First-principles data

The (10$\bar{1}$0) surface plane of trigonal MoN$_{2}$V (No. 164) (film thickness 9.6 Å) was studied in DFT (r2SCAN) (remark: doubtful: it includes the strain energy of another functional's geometry), where its surface energy equals 2.30 J/m2. The (11-20) surface of SrPtZnGa (R3m) (10.9 Å film) was studied in PET-OMat-S (machine-learned potential), where its surface energy equals 0.73 J/m2. Within DFT-PBE, the (100) surface plane of Cu2Sb-type AlGeMn (film thickness 3.9 Å) is found to have a surface energy of 1.33 J/m2. Within DFT-PBE, the (001) surface plane of monoclinic ordered Ge$_{0.5}$Sn$_{0.5}$O$_{2}$ (No. 14) (film thickness 7.7 Å) is found to have a surface energy of 1.23 J/m2. The (0001) surface plane of A-type Lu$_{2}$O$_{3}$ (No. 164) (film thickness 5.7 Å) was studied in DFT-PBEsol, where its surface energy equals 0.87 J/m2. The (110) surface plane of tetragonal CoFe$_{2}$Ni$_{2}$ (No. 139) (film thickness 5.2 Å) was studied in DFT-PBEsol, where its surface energy equals 2.79 J/m2. The (11$\bar{2}$0) surface plane of rhombohedral ordered CdS$_{0.6}$Se$_{0.4}$ (No. 160) (film thickness 4.2 Å) was studied in SevenNet-l3i5 (machine-learned potential), where its surface energy equals 0.25 J/m2. The (0001) surface plane of beta-N$_{4}$Si$_{3}$ (film thickness 5.8 Å) was studied in DFT-PBE (remark: doubtful: it includes the strain energy of another functional's geometry), where its surface energy equals 2.59 J/m2. When N4Si3 (phase not stated) is measured, the mean surface energy is 1.8 J/m² (clean powder surface). The (111) surface of L12 Pd3Fe (Pm-3m) (6.7 Å film) was studied in DFT-PBE, where its surface energy equals 1.44 J/m2. The (100) surface plane of monoclinic Mo$_{6}$Ti (No. 12) (film thickness 8.9 Å) was studied in EAM (force field), where its surface energy equals 2.50 J/m2. Within DFT-PBEsol, the (11$\bar{2}$0) surface plane of CuPt-ordered In$_{0.5}$Al$_{0.5}$P (film thickness 6.0 Å) is found to have a surface energy of 0.84 J/m2. Within DFT (r2SCAN), the (110) surface plane of cubic AlCuRu (No. 216) (film thickness 9.9 Å) is found to have a surface energy of 0.15 J/m2. Within PW91, the (100) surface of In2AlAs2Sb (Imm2) (4.3 Å film) (remark: doubtful: it includes the strain energy of another functional's geometry) is found to have a surface energy of 0.38 J/m2. Within DFT-PBE, the (010) surface of orthorhombic NiGe (Pnma) (7.0 Å film) is found to have a surface energy of 1.40 J/m2. Within DFT (LDA), the (100) surface plane of orthorhombic AlN$_{3}$Sc$_{2}$ (No. 36) (film thickness 16.0 Å) (remark: doubtful: it includes the strain energy of another functional's geometry) is found to have a surface energy of 1.78 J/m2. Within PET-OMat-S (machine-learned potential), the (10$\bar{1}$0) surface plane of B35 FeGe (film thickness 11.3 Å) is found to have a surface energy of 1.25 J/m2.